{"formula": "KNaPtTe", "sg": "Pmmn", "xc": "r²SCAN", "magnetic moment [μ_B/atom]": 0.00}
{"formula": "PdSe₂Tl₂", "sg": "Pm3̄m", "xc": "HSE", "magnetic moment [μ_B/atom]": 0.00}
{"formula": "CrTc4Si3", "sg": "I4/mcm", "xc": "r²SCAN", "magnetic moment [μ_B/atom]": 0.00}
{"formula": "Dy₂O₆W", "sg": "C2/c", "xc": "r²SCAN", "remark": "4f moments left out", "magnetic moment [μ_B/atom]": 0.00}
{"formula": "B₄O₁₂Si₃", "sg": "I4̄3d", "xc": "r²SCAN", "magnetic moment [μ_B/atom]": 0.00}
{"formula": "AuMg₄O₁₂V₃", "sg": "I4̄2d", "xc": "HSE", "magnetic moment [μ_B/atom]": 0.00}
{"formula": "dilithium oxide", "sg": "P4₂/mnm", "xc": "r²SCAN", "magnetic moment [μ_B/atom]": 0.00}
{"formula": "F₉MgSbSi", "sg": "R3c", "xc": "r²SCAN+rVV10", "magnetic moment [μ_B/atom]": 0.00}